Compound	Case	Theory	Solute-to-nearest-Cu distance for the Al solute [Å]	Bader charge on the Al solute atom [e]	Voronoi volume of the Al solute [Å^3]
Al at the Σ17(410)[001] STGB in fcc Cu	most stable site, one solute atom per 0.79 nm²	DFT (r2SCAN)	2.60	1.33	14.7